Computed values

r²SCAN run on Co₂Y₂Si (C2/c) finished: average volume of yttrium atoms by Bader partitioning = 15.5 Å3, average volume of cobalt atoms by Bader partitioning = 18.2 Å3, average volume of silicon atoms by Bader partitioning = 21.3 Å3
r2SCAN+rVV10 run on C₁₀H₁₀Cl₂CuN₂ (P2₁/c) finished: electron effective mass along the c axis = 11 m₀, effective mass of electrons along the crystallographic b axis = 40 m₀
r²SCAN run on ZnCuPd₃ (Cmcm) finished: imaginary part of the interband dielectric function at 0.5 eV = 46, imaginary part of the interband dielectric function at 0.75 eV = 39, imaginary part of the interband dielectric function at 1 eV = 34, imaginary part of the interband dielectric function at 1.25 eV = 27, imaginary part of the interband dielectric function at 1.5 eV = 24, imaginary part of the interband dielectric function at 2 eV = 16
r²SCAN run on GaPtLi₂ (F4̄3m) finished: ε1 at 633 nm = -15, imaginary part of the dielectric function at 633 nm = 5.7
r2SCAN+U run on PuCrMgO₆ (P3̄1c) finished: NN Cr–O separation = 1.94 Å, NN Mg–O separation = 2.05 Å, NN Pu–O separation = 2.05 Å
r²SCAN run on Cu₂BaF₈ (P1̄) finished: energy separation to the next valence band of the same spin = 0.02 eV, magnitude of the VBM offset between spin channels = 0.08 eV
r2SCAN+rVV10 run on C₈N₄S₃ (P2₁/c) finished: formation energy = 0.47 eV atom⁻¹
r²SCAN run on Zn₃Ru₂La (P6/mmm) finished: mean Bader effective charge QB of La = 1.38 e, mean Bader effective charge QB of Ru = -0.66 e, mean Bader effective charge QB of Zn = -0.02 e
r²SCAN run on Ni5PdSbTe2 (I4mm) finished: N(EF) = 0.50 per eV per atom
r2SCAN shifted to the HSE06 gap run on SnIn₂MgO₆ (R3) finished: static refractive index n(0) = 1.93, ε∞ = 3.74, 589 nm refractive index = 1.98, long-wavelength refractive-index anisotropy = 0.042, birefringence value (Δn) at λ = 589 nm = 0.044, Abbe no. = 29
r2SCAN+rVV10 shifted to the HSE06 gap run on CaSrS₂ (R3̄m) finished: static refractive index n(0) = 2.10, ε∞ = 4.43, 589 nm refractive index = 2.18, long-wavelength refractive-index anisotropy = 0.002, birefringence value (Δn) at λ = 589 nm = 0.003, Abbe no. = 19
r2SCAN+rVV10 run on EuGe2I6 (C2/m) finished: NN Ge–I separation = 2.97 Å, NN Eu–I separation = 3.19 Å
r²SCAN run on Ni₂CeLaGe₄ (Amm2) finished: ρλ along the worst axis = 27.7 ×10⁻¹⁶ Ω m²
r²SCAN run on VMg₆H₁₆ (Fm3̄m) finished: formation energy = -0.16 eV atom⁻¹
r²SCAN run on Al₂Au₈Nb (C2/m) finished: mean Bader effective charge QB of Nb = 1.23 e, mean Bader effective charge QB of Au = -0.61 e, mean Bader effective charge QB of Al = 1.82 e
r2SCAN+rVV10 run on BaBi3 (C2/m) finished: electric field gradient (EFG) Vzz at barium nuclei = 2.16 ×10²¹ V/m², EFG asymmetry parameter η at the Ba site = 0.88, Ba NQCC (absolute value) = 12.3 MHz, highest zero-field quadrupole resonance frequency of the Ba nuclei = 6.91 MHz
r²SCAN run on BaSiB2Se6 (P1) finished: electric field gradient (EFG) Vzz at barium nuclei = 1.62 ×10²¹ V/m², EFG asymmetry parameter η at the Ba site = 0.20, Ba NQCC (absolute value) = 9.26 MHz, highest zero-field quadrupole resonance frequency of the Ba nuclei = 4.66 MHz, electric field gradient (EFG) Vzz at silicon nuclei = -0.87 ×10²¹ V/m², EFG asymmetry parameter η at the Si site = 0.75
r²SCAN run on Ag₂ZrMg (Fm3̄m) finished: reflectance at 450 nm = 43 %, reflectance at 550 nm = 50 %, reflectance at 633 nm = 53 %, reflectance at 650 nm = 51 %
r²SCAN run on Rh₈Ta (I4/mmm) finished: shear modulus μ = 150 GPa, E-modulus = 382 GPa, ν = 0.27, ρ = 13.1 g/cc, bulk modulus B = 277 GPa, A^U = 0.41
r²SCAN run on BaSrPtAg (Amm2) finished: average volume per atom = 30.4 Å3/atom
r²SCAN run on PdZrSi₃ (P2/m) finished: reflectance at 450 nm = 51 %, reflectance at 550 nm = 54 %, reflectance at 633 nm = 55 %, reflectance at 650 nm = 55 %
HSE06 run on CoCu₂Rb₃F₉ (Cm) finished: calculated band gap = 3.03 eV
r²SCAN run on NbSr₃Ba₃O₈ (R3̄m) finished: second-order elastic constant C11 = 127 GPa, second-order elastic constant C12 = 39.5 GPa, second-order elastic constant C13 = 52.8 GPa, second-order elastic constant C33 = 157 GPa, second-order elastic constant C44 = 41.6 GPa, second-order elastic constant C14 = -2.0 GPa
r²SCAN run on GaCu₄Ni (C2/m) finished: partial DOS of Ni 3d states at EF per eV and Ni atom = 0.75, partial DOS of Cu 3d states at EF per eV and Cu atom = 0.12, partial DOS of Ga 4s states at EF per eV and Ga atom = 0.10, partial DOS of Ga 4p states at EF per eV and Ga atom = 0.42